Formula	Case	Functional	Remark	ω_harm [1/cm]	Anharmonic vibrational frequency in the Morse approximation [1/cm]	Harmonic freq. (deuterated, H → D) [1/cm]
hydroxylated (101) face of α-cristobalite SiO₂ with 4.9 OH nm⁻² present as single silanols	band of the C-H stretch of CH3 bonded to N (mixed with the symmetric C-H stretch of CH3 bonded to N; the lower in wavenumber of 2 such; one mode per cell) at the reacting site after the step Hf-O-H* + Zr(NMe2)4 → Hf-O-Zr(NMe2)3* + HNMe2 (earlier: HfCl4 binds at O-H and loses Cl as HCl, then H2O replaces the grafted group's Cl with OH, releasing HCl (three times)), 1.6 nm² supercell	r2SCAN+rVV10	such values missed their lab check in r2SCAN+rVV10; the product may have lower forms	2935	2804	2116